Computed values

According to r2SCAN, Pt3Ge (space group I4/mcm) has a computed energy band gap of 0.00 eV.